Computed values

LAK on r2SCAN geometries gives an In atom (bonded to 5 O at 2.08 to 2.26 Å) in amorphous indium gallium zinc oxide with an atomic ratio of In:Ga:Zn = 5:1:6 (defect-free, quenched sample 2) (remark: such values missed their lab check, which had only other elements; a learned potential made the glass) a quadrupole coupling C_Q of ¹¹⁵In of 218 MHz.
r2SCAN gives an In atom (bonded to 6 O at 2.14 to 2.33 Å) in reduced-density amorphous InGaZnO₄ (ρ = 5.53 g cm⁻³) (defect-free, quenched sample 8) (remark: such values missed their lab check, which had only other elements; a learned potential made the glass) a quadrupole coupling C_Q of ¹¹⁵In of 116 MHz and a field-gradient asymmetry η of 0.13.
HSE06 on r2SCAN geometries predicts that an In atom (bonded to 5 O; 3.79 Å from the defect) at interstitial H (charge +1; as a hydroxyl; nearest metals Zn at 2.4 Å, In at 2.5 Å, Ga at 2.5 Å, Ga at 2.5 Å and Zn at 2.6 Å) in amorphous indium gallium zinc oxide with an atomic ratio of In:Ga:Zn = 2:1:2 (remark: such values missed their lab check, which had only other elements; a learned potential made the glass) has a quadrupole coupling C_Q of ¹¹⁵In of 113 MHz.
LAK on r2SCAN geometries gives an In atom (bonded to 6 O; 2.61 Å from the defect) at interstitial H (charge +1; as a hydroxyl; nearest metals In at 2.6 Å, In at 2.6 Å, In at 2.7 Å, In at 3.1 Å and In at 3.3 Å) in amorphous indium gallium zinc oxide with an atomic ratio of In:Ga:Zn = 3:1:2 (remark: such values missed their lab check, which had only other elements; a learned potential made the glass) a quadrupole coupling C_Q of ¹¹⁵In of 182 MHz.
LAK on r2SCAN geometries gives an In atom (bonded to 5 O; 3.91 Å from the defect) at interstitial H (charge -1; as H on metal; nearest metals In at 1.8 Å, Ga at 2.3 Å, Ga at 2.7 Å, Zn at 2.8 Å and Zn at 3.0 Å) in amorphous indium gallium zinc oxide with an atomic ratio of In:Ga:Zn = 4:2:3 (remark: such values missed their lab check, which had only other elements; a learned potential made the glass; usually not the lowest form at this charge) a quadrupole coupling C_Q of ¹¹⁵In of -127 MHz.
HSE06 on r2SCAN geometries predicts that an In atom (bonded to 6 O and 1 H; to 6 O without the defect; 2.02 Å from the defect) at interstitial H (charge -1; as H on metal; nearest metals In at 1.8 Å, In at 2.0 Å, In at 2.2 Å, In at 3.0 Å and In at 3.4 Å) in amorphous In2O3 (remark: such values missed their lab check, which had only other elements; a learned potential made the glass; usually not the lowest form at this charge; includes a lasting rearrangement of the glass) has a quadrupole coupling C_Q of ¹¹⁵In of -263 MHz.
HSE06 on r2SCAN geometries predicts that an In atom (bonded to 5 O at 2.06 to 2.29 Å) in amorphous In-Zn oxide (In:Zn = 1:3) (defect-free, quenched sample 3) (remark: such values missed their lab check, which had only other elements; a learned potential made the glass) has a quadrupole coupling C_Q of ¹¹⁵In of -207 MHz.
LAK on r2SCAN geometries gives an In atom (neighbours O at 2.10, 2.14, 2.19 and 2.25 Å; H at 1.83 Å; nearest metal Ga at 3.17 Å; 1.83 Å from the defect) at an O vacancy holding one H (charge +1; as H on metal; the missing O was bonded to 2 In and 1 Ga; nearest metals In at 2.1 Å, In at 2.1 Å, Ga at 2.8 Å, Zn at 3.7 Å and Ga at 3.9 Å) in amorphous In-Ga-Zn oxide (In:Ga:Zn = 2:1:1) (remark: such values missed their lab check, which had only other elements; a learned potential made the glass; includes a lasting rearrangement of the glass) a quadrupole coupling C_Q of ¹¹⁵In of -165 MHz and a field-gradient asymmetry η of 0.39.
HSE06 on r2SCAN geometries predicts that an In atom (bonded to 6 O; 3.70 Å from the defect) at an O vacancy holding one H (charge +1; as H on metal; the missing O was bonded to 1 In, 1 Ga and 2 Zn; nearest metals Zn at 1.6 Å, In at 2.0 Å, Ga at 2.5 Å, Zn at 3.1 Å and Zn at 3.3 Å) in amorphous indium gallium zinc oxide with an atomic ratio of In:Ga:Zn = 1:1:2 (remark: such values missed their lab check, which had only other elements; a learned potential made the glass; includes a lasting rearrangement of the glass) has a quadrupole coupling C_Q of ¹¹⁵In of 103 MHz.
HSE06 on r2SCAN geometries gives an In atom (bonded to 6 O; 3.58 Å from the defect) at interstitial H (charge -1; as a hydroxyl; nearest metals In at 2.4 Å, In at 2.6 Å, In at 2.6 Å, In at 2.9 Å and In at 3.0 Å) in In-Zn-O in the amorphous phase (In:Zn at. ratio 5:1) (remark: such values missed their lab check, which had only other elements; a learned potential made the glass; it may ionize in a larger cell; metals trap two of the electrons, and in HSE06 such forms are almost never as stable as charge +1; includes a lasting rearrangement of the glass) a quadrupole coupling C_Q of ¹¹⁵In of 145 MHz.
r2SCAN predicts that an In atom (bonded to 6 O; to 5 O without the defect; 3.70 Å from the defect) at an O vacancy holding one H (charge +1; as H on metal; the missing O was bonded to 3 In and 1 Ga; nearest metals In at 2.1 Å, In at 2.4 Å, In at 2.5 Å, Ga at 3.2 Å and Ga at 3.4 Å) in amorphous In-Ga oxide (In:Ga = 3:1) (remark: such values missed their lab check, which had only other elements; a learned potential made the glass; includes a lasting rearrangement of the glass) has a quadrupole coupling C_Q of ¹¹⁵In of 236 MHz and a field-gradient asymmetry η of 0.81.
HSE06 on r2SCAN geometries predicts that an In atom (bonded to 6 O; 3.85 Å from the defect) at an O vacancy holding one H (charge +1; as H on metal; the missing O was bonded to 1 In, 1 Ga and 2 Zn; nearest metals Ga at 1.9 Å, Zn at 2.0 Å, Zn at 2.4 Å, In at 2.8 Å and Zn at 3.6 Å) in amorphous indium gallium zinc oxide with an atomic ratio of In:Ga:Zn = 1:3:6 (remark: such values missed their lab check, which had only other elements; a learned potential made the glass; the sign means little, as η is near 1) has a quadrupole coupling C_Q of ¹¹⁵In of 185 MHz.
r2SCAN with semicore states gives an In atom (bonded to 5 O at 2.04 to 2.15 Å) in amorphous In-Ga-Zn oxide (In:Ga:Zn = 2:2:1) (defect-free, quenched sample 8) (remark: such values missed their lab check, which had only other elements; a learned potential made the glass) a quadrupole coupling C_Q of ¹¹⁵In of 170 MHz.
r2SCAN predicts that an In atom (bonded to 6 O; 2.60 Å from the defect) at interstitial H (charge +1; as a hydroxyl; nearest metals In at 2.6 Å, In at 2.6 Å, In at 2.8 Å, In at 2.9 Å and In at 3.1 Å) in amorphous indium gallium zinc oxide with an atomic ratio of In:Ga:Zn = 3:1:1 (remark: such values missed their lab check, which had only other elements; a learned potential made the glass) has a quadrupole coupling C_Q of ¹¹⁵In of 142 MHz and a field-gradient asymmetry η of 0.71.
LAK on r2SCAN geometries predicts that an In atom (bonded to 4 O and 1 H; to 6 O without the defect; 2.02 Å from the defect) at an O vacancy holding one H (charge -1; as H on metal; the missing O was bonded to 3 In; nearest metals In at 2.0 Å, In at 2.0 Å, In at 2.2 Å, In at 3.3 Å and In at 3.8 Å) in In-Zn-O in the amorphous phase (In:Zn at. ratio 2:1) (remark: such values missed their lab check, which had only other elements; a learned potential made the glass; the structure isn't a minimum in HSE06; it may ionize in a larger cell; metals trap two of the electrons, and in HSE06 such forms are almost never as stable as charge +1; includes a lasting rearrangement of the glass) has a quadrupole coupling C_Q of ¹¹⁵In of -154 MHz.
r2SCAN gives an In atom (bonded to 6 O; 3.25 Å from the defect) at an O vacancy (charge +2; the missing O was bonded to 2 In and 1 Zn; nearest metals Zn at 2.2 Å, In at 2.3 Å, In at 2.7 Å, Zn at 3.2 Å and In at 3.3 Å) in amorphous indium gallium zinc oxide with an atomic ratio of In:Ga:Zn = 5:1:3 (remark: such values missed their lab check, which had only other elements; a learned potential made the glass) a quadrupole coupling C_Q of ¹¹⁵In of 88 MHz and a field-gradient asymmetry η of 0.75.
r2SCAN with semicore states predicts that an In atom (bonded to 5 O at 2.07 to 2.33 Å) in amorphous indium gallium zinc oxide with an atomic ratio of In:Ga:Zn = 4:1:1 (defect-free, quenched sample 2) (remark: such values missed their lab check, which had only other elements; a learned potential made the glass) has a quadrupole coupling C_Q of ¹¹⁵In of -299 MHz.
HSE06 on r2SCAN geometries gives an In atom (bonded to 5 O; 2.66 Å from the defect) at an O vacancy (charge +2; the missing O was bonded to 2 In, 1 Ga and 1 Zn; nearest metals Ga at 2.1 Å, In at 2.3 Å, Zn at 2.5 Å, In at 2.7 Å and Ga at 3.6 Å) in amorphous indium gallium zinc oxide with an atomic ratio of In:Ga:Zn = 1:3:2 (remark: such values missed their lab check, which had only other elements; a learned potential made the glass; includes a lasting rearrangement of the glass) a quadrupole coupling C_Q of ¹¹⁵In of 452 MHz.
r2SCAN predicts that an In atom (bonded to 6 O; 3.93 Å from the defect) at interstitial H (charge +1; as a hydroxyl; nearest metals Ga at 2.5 Å, Ga at 2.6 Å, Ga at 2.6 Å, In at 2.8 Å and In at 2.9 Å) in In-Ga-O in the amorphous phase (In:Ga at. ratio 2:1) (remark: such values missed their lab check, which had only other elements; a learned potential made the glass) has a quadrupole coupling C_Q of ¹¹⁵In of -219 MHz and a field-gradient asymmetry η of 0.28.
HSE06 on r2SCAN geometries gives an In atom (bonded to 6 O; 2.81 Å from the defect) at interstitial H (charge +1; as a hydroxyl; nearest metals Zn at 2.4 Å, Zn at 2.6 Å, Zn at 2.6 Å, In at 2.7 Å and In at 2.8 Å) in amorphous In-Zn oxide (In:Zn = 1:2) (remark: such values missed their lab check, which had only other elements; a learned potential made the glass) a quadrupole coupling C_Q of ¹¹⁵In of -273 MHz.
r2SCAN predicts that an In atom (bonded to 6 O; 2.71 Å from the defect) at interstitial H (charge -1; as a hydroxyl; nearest metals Ga at 2.3 Å, In at 2.5 Å, In at 2.7 Å, In at 2.7 Å and In at 2.9 Å) in In-Ga-O in the amorphous phase (In:Ga at. ratio 1:1) (remark: such values missed their lab check, which had only other elements; a learned potential made the glass; metals trap two of the electrons, and in HSE06 such forms are almost never as stable as charge +1) has a quadrupole coupling C_Q of ¹¹⁵In of -234 MHz and a field-gradient asymmetry η of 0.57.
HSE06 on r2SCAN geometries predicts that an In atom (bonded to 5 O; 2.70 Å from the defect) at interstitial H (charge -1; as H on metal; nearest metals Ga at 1.6 Å, Ga at 2.5 Å, In at 2.7 Å, Ga at 2.9 Å and Ga at 3.4 Å) in amorphous In-Ga-Zn oxide (In:Ga:Zn = 1:4:1) (remark: such values missed their lab check, which had only other elements; a learned potential made the glass; usually not the lowest form at this charge; the sign means little, as η is near 1) has a quadrupole coupling C_Q of ¹¹⁵In of -294 MHz.
r2SCAN predicts that an In atom (bonded to 6 O; to 5 O without the defect; 3.45 Å from the defect) at an O vacancy (charge +2; the missing O was bonded to 3 In; nearest metals In at 2.1 Å, In at 2.3 Å, In at 2.5 Å, In at 2.9 Å and In at 3.4 Å) in amorphous indium gallium zinc oxide with an atomic ratio of In:Ga:Zn = 10:1:1 (remark: such values missed their lab check, which had only other elements; a learned potential made the glass) has a quadrupole coupling C_Q of ¹¹⁵In of -331 MHz and a field-gradient asymmetry η of 0.80.